Calculations on CoIrLa8Pd2 [No. 10] with r2SCAN yield an E_f of -0.40 eV per atom.
With r2SCAN, we obtain for Ca7Ge2N9Nb [No. 11] an E_f of -1.10 eV per atom.
With r2SCAN, we obtain for IrO6RuSr2 [No. 148] an E_f of -1.93 eV per atom.
Calculations on Zr3Co2Ir [Cmmm] with r2SCAN yield an E_f of -0.55 eV per atom.
With r2SCAN+U, we obtain for MnOF [R-3m] an E_f of -2.16 eV per atom.
With r2SCAN, we obtain for AuBa2In4Zn3 [No. 115] an E_f of -0.45 eV per atom.
With r2SCAN, we obtain for Na4CdPt3O8 [C2/m] an E_f of -1.18 eV per atom.
With r2SCAN, we obtain for La6Nb4O24Sr5 [No. 15] an E_f of -3.40 eV per atom.
With r2SCAN, we obtain for Hf2Co3Ru [P63/mmc] an E_f of -0.32 eV per atom.
With r2SCAN, we obtain for AlB2Sc2 [No. 65] an E_f of -0.69 eV per atom.
Calculations on Br8EuGa2 [No. 12] with r2SCAN+rVV10 yield an E_f of -1.29 eV per atom.
Calculations on Al8CdS16Zn3 [No. 160] with r2SCAN yield an E_f of -1.18 eV per atom.
Calculations on HgI6K2Zr [No. 146] with r2SCAN+rVV10 yield an E_f of -1.14 eV per atom.
Calculations on Mn(VO)2(PO4)2·4H2O [I4/m] with r2SCAN+U yield an E_f of -1.88 eV per atom.
Calculations on K2ZrBr4Cl2 [C2/m] with r2SCAN+rVV10 yield an E_f of -1.98 eV per atom.
Calculations on AuMg2Rh [No. 123] with r2SCAN yield an E_f of -0.58 eV per atom.
Calculations on BaSrBr4 [R-3m] with r2SCAN+rVV10 yield an E_f of -2.46 eV per atom.
Calculations on ScNb5Ru6 [P2/m] with r2SCAN yield an E_f of -0.35 eV per atom.
With r2SCAN, we obtain for Cu2MoO4 [Fddd] an E_f of -1.36 eV per atom.
Calculations on AlGe2Ru3Sc3 [No. 189] with r2SCAN yield an E_f of -0.82 eV per atom.
Calculations on BaCaPd2 [R-3m] with r2SCAN yield an E_f of -0.54 eV per atom.
Calculations on YRhAgAu [Pmmm] with r2SCAN yield an E_f of -0.58 eV per atom.
With r2SCAN+rVV10, we obtain for AsBr6CsPb [No. 149] an E_f of -0.97 eV per atom.
With r2SCAN, we obtain for AgCa2S4Y [No. 10] an E_f of -1.97 eV per atom.